Simulation summary

At the PBEsol level, Zr2Hf3Ir in R-3m shows an elastic constant C33 of 256.3 GPa, an elastic constant C44 of 62.71 GPa, a Poisson's ratio (Hill average) of 0.306, a longitudinal speed of sound in a polycrystal of 4.194 km/s, a transverse speed of sound in a polycrystal of 2.219 km/s and an elastic Debye temperature of 269.2 K.

According to PBEsol, CaLaAl2Si2 in P-3m1 has an elastic constant C33 of 76.69 GPa, an elastic constant C44 of 53.22 GPa, a Drude plasma energy (mean over directions) of 3.472 eV, a Drude plasma energy (in the basal plane) of 3.639 eV, a Drude plasma energy (along c) of 3.111 eV and a resistivity times mean free path, ρλ (mean over directions) of 19.94 10⁻¹⁶ Ω m².

According to HISS, As1 Cd2 I1 in I-42d has an elastic constant C33 of 48.90 GPa, an elastic constant C44 of 15.43 GPa, a Poisson's ratio (Hill average) of 0.344, a longitudinal speed of sound in a polycrystal of 3.032 km/s, a transverse speed of sound in a polycrystal of 1.480 km/s and an elastic Debye temperature of 153.2 K.

According to PBEsol, Ba1 Cu2 Sc1 Si2 in P-3m1 has an elastic constant C33 of 123.1 GPa, an elastic constant C44 of 38.66 GPa, a Drude plasma energy (mean over directions) of 3.329 eV, a Drude plasma energy (in the basal plane) of 3.666 eV, a Drude plasma energy (along c) of 2.525 eV and a resistivity times mean free path, ρλ (mean over directions) of 21.88 10⁻¹⁶ Ω m².

According to rVV10, Pt2 Se3 Te3 Zr1 in P3m1 has an elastic constant C33 of 45.12 GPa, an elastic constant C44 of 22.72 GPa and a Poisson's ratio (Hill average) of 0.255.

According to PBEsol, Ag1 Cu1 In3 La1 in P-6m2 has an elastic constant C33 of 139.6 GPa, an elastic constant C44 of 40.03 GPa, a Drude plasma energy (mean over directions) of 4.448 eV, a Drude plasma energy (in the basal plane) of 4.516 eV, a Drude plasma energy (along c) of 4.308 eV and a resistivity times mean free path, ρλ (mean over directions) of 17.56 10⁻¹⁶ Ω m².

According to PBEsol, Mg3 Se2 Te1 in I-4m2 has an elastic constant C33 of 51.20 GPa, an elastic constant C44 of 19.34 GPa, a Poisson's ratio (Hill average) of 0.359, a longitudinal speed of sound in a polycrystal of 4.204 km/s, a transverse speed of sound in a polycrystal of 1.971 km/s and an elastic Debye temperature of 216.5 K.

At the PBEsol level, Rh1 Sc2 Zn1 in P4/mmm shows an elastic constant C33 of 133.8 GPa, an elastic constant C44 of 59.64 GPa, a Poisson's ratio (Hill average) of 0.314, a longitudinal speed of sound in a polycrystal of 5.202 km/s, a transverse speed of sound in a polycrystal of 2.708 km/s and an elastic Debye temperature of 350.2 K.

At the HSE06 level, Cu1 Mg1 Pd2 in P4/mmm shows an elastic constant C33 of 161.8 GPa, an elastic constant C44 of 79.90 GPa, a Poisson's ratio (Hill average) of 0.308, a longitudinal speed of sound in a polycrystal of 4.745 km/s, a transverse speed of sound in a polycrystal of 2.499 km/s and an elastic Debye temperature of 341.8 K.

According to PBEsol, Ga2 Pd4 Sc1 Zr1 in P-6m2 has an elastic constant C33 of 228.0 GPa, an elastic constant C44 of 37.96 GPa, a Poisson's ratio (Hill average) of 0.362, a longitudinal speed of sound in a polycrystal of 4.906 km/s, a transverse speed of sound in a polycrystal of 2.278 km/s and an elastic Debye temperature of 299.0 K.

At the PBEsol level, Ag1 Si1 Y1 in P6₃mc shows an elastic constant C33 of 121.8 GPa, an elastic constant C44 of 67.34 GPa, a Drude plasma energy (mean over directions) of 1.933 eV, a Drude plasma energy (in the basal plane) of 2.167 eV, a Drude plasma energy (along c) of 1.349 eV and a resistivity times mean free path, ρλ (mean over directions) of 63.84 10⁻¹⁶ Ω m².

At the PBEsol level, Co2 Ge2 Ni1 in R3m shows an elastic constant C33 of 241.8 GPa, an elastic constant C44 of 52.18 GPa, a Poisson's ratio (Hill average) of 0.360, a longitudinal speed of sound in a polycrystal of 5.361 km/s, a transverse speed of sound in a polycrystal of 2.504 km/s and an elastic Debye temperature of 370.1 K.

At the HSE06 level, Al1 C1 Ni1 Rh2 in P4/mmm shows an elastic constant C33 of 373.4 GPa, an elastic constant C44 of 27.41 GPa, a Poisson's ratio (Hill average) of 0.369, a longitudinal speed of sound in a polycrystal of 6.322 km/s, a transverse speed of sound in a polycrystal of 2.879 km/s and an elastic Debye temperature of 423.2 K.

At the PBEsol level, Mo2 Ni1 Pt3 in P-6m2 shows an elastic constant C33 of 474.7 GPa, an elastic constant C44 of 96.35 GPa, a Poisson's ratio (Hill average) of 0.368, a longitudinal speed of sound in a polycrystal of 4.857 km/s, a transverse speed of sound in a polycrystal of 2.220 km/s and an elastic Debye temperature of 306.5 K.

According to HSE06, B1 C2 In2 in I4/mmm has an elastic constant C33 of 395.6 GPa, an elastic constant C44 of 48.40 GPa, a Poisson's ratio (Hill average) of 0.274, a longitudinal speed of sound in a polycrystal of 5.585 km/s, a transverse speed of sound in a polycrystal of 3.116 km/s and an elastic Debye temperature of 435.3 K.

According to PBEsol, C1 Ga2 Mo2 in P6₃/mmc has an elastic constant C33 of 374.7 GPa, an elastic constant C44 of 85.22 GPa, a Poisson's ratio (Hill average) of 0.270, a longitudinal speed of sound in a polycrystal of 6.023 km/s, a transverse speed of sound in a polycrystal of 3.383 km/s and an elastic Debye temperature of 463.4 K.

According to rVV10, Ag2 Br6 Te1 in R-3 has an elastic constant C33 of 26.57 GPa, an elastic constant C44 of 8.06 GPa and a Poisson's ratio (Hill average) of 0.333.

According to PBEsol, Nb5Ru in P4/mmm has an elastic constant C33 of 325.9 GPa, an elastic constant C44 of 49.99 GPa, a Drude plasma energy (mean over directions) of 6.493 eV, a Drude plasma energy (in the basal plane) of 7.025 eV, a Drude plasma energy (along c) of 5.271 eV and a resistivity times mean free path, ρλ (mean over directions) of 7.991 10⁻¹⁶ Ω m².

According to PBEsol, TaNbRu4Ir2 in I4/mmm has an elastic constant C33 of 451.8 GPa, an elastic constant C44 of 230.2 GPa, a Poisson's ratio (Hill average) of 0.275, a longitudinal speed of sound in a polycrystal of 5.962 km/s, a transverse speed of sound in a polycrystal of 3.324 km/s and an elastic Debye temperature of 452.9 K.

At the PBEsol level, C1 Nb1 Ta1 in P31m shows an elastic constant C33 of 473.1 GPa, an elastic constant C44 of 145.0 GPa, a Poisson's ratio (Hill average) of 0.278, a longitudinal speed of sound in a polycrystal of 6.294 km/s, a transverse speed of sound in a polycrystal of 3.489 km/s and an elastic Debye temperature of 483.9 K.

According to HSEsol, Ba1 La1 in P-6m2 has an elastic constant C33 of 33.79 GPa, an elastic constant C44 of 6.07 GPa, a Poisson's ratio (Hill average) of 0.319, a longitudinal speed of sound in a polycrystal of 2.219 km/s, a transverse speed of sound in a polycrystal of 1.144 km/s and an elastic Debye temperature of 106.5 K.

According to PBEsol, Zr2Rh3Si in R-3m has an elastic constant C33 of 357.3 GPa, an elastic constant C44 of 57.30 GPa, a Drude plasma energy (mean over directions) of 4.601 eV, a Drude plasma energy (in the basal plane) of 3.605 eV, a Drude plasma energy (along c) of 6.124 eV and a resistivity times mean free path, ρλ (mean over directions) of 11.42 10⁻¹⁶ Ω m².

According to HSE06, CdCo2P2 in I4/mmm has an elastic constant C33 of 282.2 GPa, an elastic constant C44 of 50.49 GPa, a Poisson's ratio (Hill average) of 0.348, a longitudinal speed of sound in a polycrystal of 5.866 km/s, a transverse speed of sound in a polycrystal of 2.834 km/s and an elastic Debye temperature of 404.5 K.

At the PBEsol level, Sc1 Sn1 Sr1 in P4/nmm shows an elastic constant C33 of 57.22 GPa, an elastic constant C44 of 20.05 GPa, a Drude plasma energy (mean over directions) of 2.112 eV, a Drude plasma energy (in the basal plane) of 2.233 eV, a Drude plasma energy (along c) of 1.848 eV and a resistivity times mean free path, ρλ (mean over directions) of 22.38 10⁻¹⁶ Ω m².